Computed values

formula  space group  case  method  result
SrInVO4  I4mm  at 5 GPa  r2SCAN  lattice parameter a 3.762 Å; unit-cell edge length c 12.49 Å; crystal density 5.965 g cm⁻³; average distance from each atom to its closest neighbor 2.049 Å
Y<sub>2</sub>La<sub>4</sub>O<sub>9</sub>  C2/m, monoclinic  -  PBE  calculated minimum direct band gap 3.924 eV
Al<sub>4</sub>PtRhMo<sub>2</sub>  R-3m, rhombohedral  pressurized to 12 GPa  SevenNet-0 (machine-learned potential)  volume per atom 13.8 Å3/atom
GaAuTe<sub>2</sub>  I4/mcm, tetragonal  -  PBEsol  crystal density 8.597 g cm⁻³; average distance from each atom to its closest neighbor 2.807 Å; lattice parameter a 8.497 Å; unit-cell edge length c 5.584 Å; average Au-site bond length (4 nearest neighbors) 2.807 Å